Simulation summary

- Nb2TiVS6O2 (C2/m): DFT-PBEsol density of states within about 0.4 eV of the Fermi level 0.444 states/eV per atom, spin polarisation near the Fermi level 40.00 %, highest zone-centre vibration of the computed cell 563.2 cm⁻¹, largest spin moment on one atom 1.216 μB
- C3 Ga1 Nb4 (P6_3/mmc, no. 194), Hf on the Nb site (3-fold site), x_Hf = 12.5%: vdW-DF-C09 density of states within about 0.4 eV of the Fermi level 0.269 states/eV per atom
- Ag1 La2 Pt3 Sn4 (P-4m2, no. 115): DFT-r2SCAN density of states within about 0.4 eV of the Fermi level 0.426 states/eV per atom
- Ga2 La1 Ni1 Rh1 (P4/nmm, no. 129), neutral Ga vacancy defect (5-fold site), 30-atom supercell: DFT-HSE06 density of states within about 0.4 eV of the Fermi level 0.421 states/eV per atom
- Ca1 Ga4 Ti2 (I4/mmm, no. 139): SOGGA density of states within about 0.4 eV of the Fermi level 0.790 states/eV per atom
- Al6 Ba5 (P-6m2, no. 187), neutral native Ba interstitial, 33-atom supercell: DFT-HSE06 density of states within about 0.4 eV of the Fermi level 0.474 states/eV per atom
- Cd1 P1 Pt5 (P4/mmm, no. 123), neutral P-on-Pt antisite defect (11-fold site), 28-atom supercell: DFT-PBEsol density of states within about 0.4 eV of the Fermi level 0.331 states/eV per atom
- La3AlN (R-3m): DFT-r2SCAN density of states within about 0.4 eV of the Fermi level 0.504 states/eV per atom
- Ni6 S2 Si1 (I4mm, no. 107), neutral Ni-on-Si antisite defect, 36-atom supercell: DFT-r2SCAN density of states within about 0.4 eV of the Fermi level 0.662 states/eV per atom, spin polarisation near the Fermi level -9.06 %, net spin moment of the cell 2.616 μB, largest spin moment on one atom 1.068 μB
- Pd3 Pt1 Se8 (C2/m, no. 12): OFR2 density of states within about 0.4 eV of the Fermi level 0.370 states/eV per atom
- Nb4Ru (P-1): vdW-DF2 density of states within about 0.4 eV of the Fermi level 0.822 states/eV per atom
- Cd1 Pb2 Sn1 Te4 (P4mm, no. 99): mBEEF density of states within about 0.4 eV of the Fermi level 0.125 states/eV per atom
- AgCu3Al12 (Fmmm), Fe substituting for Cu (next to 4 Ag and 8 Al), 1 in 6: vdW-DF-cx density of states within about 0.4 eV of the Fermi level 0.341 states/eV per atom
- Ru2 V1 Zn1 (P4/mmm, no. 123), Hf on the vanadium site, x_Hf = 25%: DFT-PBEsol density of states within about 0.4 eV of the Fermi level 0.772 states/eV per atom
- Ca1 Mg4 Rh1 (Pmma, no. 51): DFT-PBEsol density of states within about 0.4 eV of the Fermi level 0.538 states/eV per atom
- Ga2 Sc3 Zn1 (P4/mmm, no. 123), Hg on the Ga site, 1/8 substitution: AM05 density of states within about 0.4 eV of the Fermi level 0.642 states/eV per atom
- Hf5ZrGa2O2 (Amm2): DFT-r2SCAN density of states within about 0.4 eV of the Fermi level 0.481 states/eV per atom, energy of mixing from Zr3GaO and Hf3GaO in the Cmcm structure 2.638 meV/atom
- Ag10 Mg1 Sc1 (Imm2, no. 44): TM density of states within about 0.4 eV of the Fermi level 0.410 states/eV per atom
- Y5Ir3 (P63/mcm), Ta substituting for Y (14-fold site), 1 in 20: DFT-HSE06 density of states within about 0.4 eV of the Fermi level 0.595 states/eV per atom
- MoRu3Al2 (Cmmm): rev-vdW-DF2 density of states within about 0.4 eV of the Fermi level 0.397 states/eV per atom
- Co2 Si4 Zr3 (C2/m, no. 12), Hf on the Zr site (13-fold site), 1/9 substitution: DFT-r2SCAN density of states within about 0.4 eV of the Fermi level 0.561 states/eV per atom
- Hf2 S1 (P6_3/mmc, no. 194), Pd on the Hf site, x_Pd = 6.25%: v2-sregTM density of states within about 0.4 eV of the Fermi level 0.459 states/eV per atom
- S2 Ta1, two-dimensional (2D) nanosheet: DFT-PBEsol density of states within about 0.4 eV of the Fermi level 0.438 states/eV per atom
- La2RuNi3Si4 (P-4m2), neutral Si-on-Ni antisite (4-fold site), 30-atom cell: DFT-r2SCAN density of states within about 0.4 eV of the Fermi level 0.486 states/eV per atom